{"formula": "titanium(III) nitride (TiN)", "sg": "Fm-3m", "case": "open-type step running in the [11-2] direction on the (111) facet with titanium termination, monolayer-high unreconstructed step from the (7 11 9) vicinal surface, terrace width 13.4 Å, most stable edge termination in PBEsol for μ midway between the elemental limits, lowest-coordinated edge atom Ti (CN 3), N excess of 1 per step period over bulk plus terraces, for Ti with CN 5 (cutoff 2.53 Å)", "xc": "DFT-PBEsol", "outward relaxation perpendicular to the vicinal surface relative to the bulk-terminated position [Å]": -0.06, "average bond length change relative to bulk [%]": -1.4, "centre of the occupied d band (ε_d − E_F) [eV]": -3.31}
{"formula": "CuZn", "sg": "Pm-3m", "case": "(111) surface, 16.9 Å slab, relaxed in the 1×1 cell, cut between atomic planes 0.84 Å apart, with Zn outermost on one side and Cu on the other, on the side cut with Cu outermost, for the Zn atom 2.36 Å below the outermost atom", "xc": "DFT-r2SCAN", "remark": "may depend on the slab's thickness", "outward displacement from the ideal bulk position [Å]": -0.11, "displacement parallel to the surface from the ideal bulk site [Å]": 0.00, "net Bader charge [e]": 0.20, "minimum Zn-Cu distance [Å]": 2.36}
{"formula": "hafnium disilicide (HfSi2)", "sg": "Cmcm", "case": "(110) slab, C49 structure, axes c < a < b, 17.7 Å slab, relaxed in the 1×1 cell, cut between atomic planes 0.70 Å apart, with Si outermost on both sides, on one of the slab's two faces, for the Si atom 1.61 Å below the outermost atom", "xc": "DFT-r2SCAN", "remark": "r2SCAN probably overstates the clean faces' magnetism; may depend on the slab's thickness; the slab may have begun to change phase, so it may depend on the thickness", "outward displacement from the ideal bulk position [Å]": 0.08, "displacement parallel to the surface from the ideal bulk site [Å]": 0.01, "net Bader charge [e]": -0.60, "nearest-neighbor Si-Si distance [Å]": 2.464, "on-site magnetic moment m [Bohr magnetons]": 0.00}
{"formula": "aluminium nitride (AlN)", "sg": "F-43m", "case": "(110) slab, 18.5 Å thick slab, relaxed (1×1) surface cell, cleaved between planes 1.54 Å apart, both surfaces terminated by Al and N, N atom 1.52 Å below the topmost atom", "xc": "DFT-r2SCAN", "outward displacement from the ideal bulk position [Å]": 0.01, "displacement parallel to the surface from the ideal bulk site [Å]": 0.01, "net Bader charge [e]": -2.41, "minimum N-Al distance [Å]": 1.86}
{"formula": "burnt lime (CaO)", "sg": "Fm-3m", "case": "(100) slab, 16.8 Å thick slab, relaxed (1×1) surface cell, cleaved between planes 2.40 Å apart, both surfaces terminated by Ca and O, O atom 0.02 Å below the topmost atom", "xc": "DFT-r2SCAN", "outward displacement from the ideal bulk position [Å]": -0.05, "displacement parallel to the surface from the ideal bulk site [Å]": 0.00, "net Bader charge [e]": -1.54, "minimum O-Ca distance [Å]": 2.342}
{"formula": "IrSi", "sg": "Pnma", "case": "(001) surface, MnP-type structure, axes b < a < c, 18.8 Å slab, relaxed in the 1×1 cell, cut between atomic planes 0.79 Å apart, with Si outermost on both sides, for the Si atom 2.19 Å below the outermost atom", "xc": "DFT-r2SCAN", "remark": "r2SCAN probably overstates the clean faces' magnetism", "outward displacement from the ideal bulk position [Å]": -0.04, "displacement parallel to the surface from the ideal bulk site [Å]": 0.03, "net Bader charge [e]": 1.42, "minimum Si-Ir distance [Å]": 2.371}
{"formula": "HfO2", "sg": "P42/nmc", "case": "(100) surface, tetragonal structure, 17.9 Å slab, relaxed in the 1×1 cell, cut between atomic planes 1.79 Å apart, with Hf and O outermost on both sides, for the O atom 1.82 Å below the outermost atom", "xc": "DFT-r2SCAN", "remark": "may depend on the slab's thickness", "outward displacement from the ideal bulk position [Å]": 0.17, "displacement parallel to the surface from the ideal bulk site [Å]": 0.67, "net Bader charge [e]": -1.29, "minimum O-Hf distance [Å]": 2.009}